{"compound": "monoclinic La₅Ni₅Cu₂", "space_group": "C2/m, #12", "system": "substitutional Ca on the La site (Ca_La) (11-fold site), 1-in-15 replacement", "method": "PET-MAD-S 1.6 (machine-learned potential)", "substitution energy [eV]": 0.46}
{"compound": "ScSnO2", "space_group": "R-3m", "system": "neutral Sc vacancy, 28-atom cell", "method": "HSE", "density of states within about 0.4 eV of the Fermi level [states/eV per atom]": 0.131}
{"compound": "orthorhombic ordered In₀.₂₅Ga₀.₂₅Al₀.₅N", "space_group": "Amm2, #38", "system": "neutral antisite In on the Ga sublattice (In_Ga), 32-atom cell, chemical potentials of the pure elements", "method": "r²SCAN", "formation energy [eV]": 1.10}
{"compound": "orthorhombic PrGeSi", "space_group": "Imma, #74", "method": "PBEsol+U+SOC", "remark": "doubtful: the cells may differ in a second way, such as a distortion that only some of them made, so their differences needn't come from the stated change", "magnetic moment [μB/atom]": 0.67}
{"compound": "monoclinic ZrTiB", "space_group": "Cm, #8", "method": "HSE", "volume [Å³/atom]": 15.0}
{"compound": "6R-TaS₂", "system": "substitutional I on the S site (I_S) (site 1 of 4), 6.25% I doping", "method": "HSE", "remark": "doubtful: the cells may differ in a second way, such as a distortion that only some of them made, so their differences needn't come from the stated change", "density of states within about 0.4 eV of the Fermi level [states/eV per atom]": 0.417}
{"compound": "hexagonal Sc₃PdPt₂Sn₃", "space_group": "P6̄2m, #189", "method": "PET-OMAD-S (machine-learned potential)", "volume [Å³/atom]": 18.9}
{"compound": "NbRhPtZn", "space_group": "I-4m2", "system": "neutral Rh-on-Zn antisite, 32-atom cell", "method": "HSE", "density of states within about 0.4 eV of the Fermi level [states/eV per atom]": 0.273}